With MACE-MPA-0 (machine-learned potential), we obtain for Y2CuAgC (P4/mmm) a formation energy of -0.20 eV per atom.

Calculations on Pb5Si2C (P3m1) with SevenNet-0 (machine-learned potential) yield a formation energy of 0.59 eV per atom.

Calculations on LiH4WNS4 (I-4) with rev-vdW-DF2 yield a formation energy of -0.63 eV per atom.

Calculations on ordered Mg0.5Zn0.5O (Cm) with DFT-HSE06 (remark: doubtful: it includes the strain energy of another functional's geometry) yield a formation energy of -2.14 eV per atom.

With PET-OMat-S (machine-learned potential), we obtain for Sc2Se3 (P21/m) a formation energy of -1.68 eV per atom.

With DFT-r2SCAN, we obtain for Mg3Zn2S3Se2 (R3m) a formation energy of -1.33 eV per atom.

With DFT-HSE06, we obtain for Mg3GeN (Pm-3m) (remark: doubtful: it includes the strain energy of another functional's geometry) a formation energy of -0.45 eV per atom.

With PBEsol+D3, we obtain for PbZn3TeSSe2 (Cm) a formation energy of -0.48 eV per atom.

With SOGGA, we obtain for Ta2CdCl6 (C2/m) (remark: doubtful: it includes the strain energy of another functional's geometry) a formation energy of -1.01 eV per atom.

Calculations on TiMoZn4 (F-43m) with rMS-RPBEl yield a formation energy of -0.12 eV per atom.

With DFT-PBEsol, we obtain for SnPbSi6 (P-42m) a formation energy of 0.21 eV per atom.

Calculations on CsK2Na2H5 (C2/m) with DFT-r2SCAN yield a formation energy of -0.22 eV per atom.